hexagonal Zr5Pt3 (P63/mcm); r2SCAN; mean on site force constant (Zr): 116 N/m; mean on site force constant (Pt): 89 N/m
monoclinic Cu(HSeO3)2 (P21/c), T = 300 K; r²SCAN+rVV10; frequency below which heat is carried (50%): 43 cm-1; frequency below which heat is carried (90%): 208 cm-1
trigonal Ca3SeS2 (P-3m1); r2SCAN; volume: 24.1 Å³/atom
rhombohedral YBi3O6 (R-3); r2SCAN; calculated least direct gap with spin-orbit coupling: 2.67 eV
tetragonal ordered InSb0.5As0.5 (P-4m2); r²SCAN+rVV10; rms displacement along one axis at 0 K (In): 0.043 Å; rms displacement along one axis at 0 K (Sb): 0.040 Å; rms displacement along one axis at 0 K (As): 0.044 Å
rhombohedral CaC2S2O6F6 (R-3); r²SCAN and r²SCAN+rVV10; electronic permittivity: 2.04; ionic permittivity: 1.46; refractive index: 1.43; birefringence: 0.005; reflectance below the gap: 0.031; electronic polarisability: 15.2 Å³ per formula unit
corderoite (Hg3S2Cl2); r²SCAN+rVV10; vibrational free energy (50 K): 24 meV/atom; vibrational free energy (100 K): 16 meV/atom; vibrational free energy (200 K): -12 meV/atom; vibrational free energy (298 K): -51 meV/atom; vibrational free energy (600 K): -216 meV/atom; vibrational free energy (1000 K): -492 meV/atom
hexagonal SrGaAsO (P63mc); r2SCAN; largest shear thickness coupling k2: 4.6 %; largest clamped film e31f: 0.41 C/m²; largest harvesting figure: 1.5 GPa
orthorhombic La3VO6 (Cmc21); r²SCAN+U; rms displacement along one axis at 0 K (La): 0.033 Å; rms displacement along one axis at 0 K (V): 0.041 Å; rms displacement along one axis at 0 K (O): 0.061 Å
trigonal BiSnSbO6 (P-31c), T = 600 K; r2SCAN; median free path (heat carriers): 9.1 nm; median speed (heat carriers): 2.4 km/s; median lifetime (heat carriers): 4.6 ps
orthorhombic RbAgSe4 (P212121); r²SCAN+rVV10; rms displacement at 298 K (Se, a): 0.138 Å; rms displacement at 298 K (Se, b): 0.145 Å; rms displacement at 298 K (Se, c): 0.154 Å
rhombohedral BaNi2V2O8 (R-3); PBEsol+U; highest polar longitudinal frequency: 945 cm-1